compound & symmetry & theory & result \\
\hline
RaTaF7 & P21/m & r²SCAN & field gradient Vzz (Ra) 8.19 ×10²¹ V/m²; field gradient's asymmetry (Ra) 0.79; field gradient Vzz (Ta) -8.04 ×10²¹ V/m²; field gradient's asymmetry (Ta) 0.28; quadrupole coupling size (Ta) 616 MHz; highest NQR line (Ta) 131 MHz \\
ScBaB$_{12}$ & Fm$\bar{3}$m & r²SCAN & field gradient Vzz (Ba) 0.00 ×10²¹ V/m²; field gradient Vzz (Sc) 0.00 ×10²¹ V/m²; field gradient Vzz (B) -1.17 ×10²¹ V/m²; field gradient's asymmetry (B) 0.18; quadrupole coupling size (B) 1.15 MHz; highest NQR line (B) 0.577 MHz \\
PtRhLa$_{4}$ & P2$_{1}$/m & r²SCAN & field gradient Vzz (Rh) -13.5 ×10²¹ V/m²; field gradient's asymmetry (Rh) 0.48 \\
AgMnCl4 & C2/c & r2SCAN+U+rVV10 & field gradient Vzz (Ag) -3.58 ×10²¹ V/m²; field gradient's asymmetry (Ag) 0.58; field gradient Vzz (Mn) 1.76 ×10²¹ V/m²; field gradient's asymmetry (Mn) 0.65; quadrupole coupling size (Mn) 14.0 MHz; highest NQR line (Mn) 3.94 MHz \\
Fe$_{13}$Ge$_{3}$ & Pm$\bar{3}$m & r²SCAN & field gradient Vzz (Ge) -1.06 ×10²¹ V/m²; field gradient's asymmetry (Ge) 0.00; quadrupole coupling size (Ge) 5.00 MHz; highest NQR line (Ge) 0.834 MHz \\
Ga$_{2}$Pd$_{5}$Y & Immm & r²SCAN & field gradient Vzz (Y) 5.45 ×10²¹ V/m²; field gradient's asymmetry (Y) 0.94; field gradient Vzz (Ga) 5.39 ×10²¹ V/m²; field gradient's asymmetry (Ga) 0.43; quadrupole coupling size (Ga) 22.3 MHz; highest NQR line (Ga) 11.5 MHz \\
Ac$_{3}$N$_{3}$Br & R$\bar{3}$ & r2SCAN+rVV10 & field gradient Vzz (Ac) 26.1 ×10²¹ V/m²; field gradient's asymmetry (Ac) 0.05; field gradient Vzz (N) -2.22 ×10²¹ V/m²; field gradient's asymmetry (N) 0.22; quadrupole coupling size (N) 1.10 MHz; highest NQR line (N) 0.883 MHz \\
RhCu2 & P-3m1 & r²SCAN & field gradient Vzz (Rh) -3.71 ×10²¹ V/m²; field gradient's asymmetry (Rh) 0.00; field gradient Vzz (Cu) -0.92 ×10²¹ V/m²; field gradient's asymmetry (Cu) 0.00; quadrupole coupling size (Cu) 4.88 MHz; highest NQR line (Cu) 2.44 MHz \\